First-principles data

| Formula | Space group | Method | Remark | Magnetic moment [μB per atom] |
|---|---|---|---|---|
| delafossite AgInO2 | R-3m | r²SCANh | - | 0.00 |
| Pd₂CuCd | P4/mmm | r2SCAN | - | 0.00 |
| B19 MgCd | - | r²SCAN+rVV10 | - | 0.00 |
| Bi₃InTa₄O₁₆ | P1 | r2SCAN | - | 0.00 |
| CoPd₂ | I4₁/amd | r2SCAN | - | 0.94 |
| HfZr₂Zn | Cmcm | r2SCAN | - | 0.00 |
| Ho₃Pd₄Ge₄ | Immm | r2SCAN | 4f moments left out | 0.00 |
| Sr2CuGa7 | P-4m2 | r2SCAN | - | 0.00 |
| alpha-Co₂SiO₄ | - | r2SCAN | the magnetic order is undecided | 0.00 |
| Ca₃MgTe₄ | Cmmm | r²SCAN+rVV10 | - | 0.00 |
| Zr₂Se₂S | Fddd | r²SCAN+rVV10 | - | 0.00 |
| B2 TlCl | - | PBE0 | - | 0.00 |
| ScBe₃As₃ | R-3 | r²SCAN+rVV10 | - | 0.00 |
| Cu6FeO8 | Fm-3m | r²SCAN+U | the magnetic order is undecided | 0.27 |
| Cs2RbErO3 | C2/m | r²SCAN+rVV10 | 4f moments left out | 0.00 |
| Ca₂LaSi₄ | Immm | r2SCAN | - | 0.00 |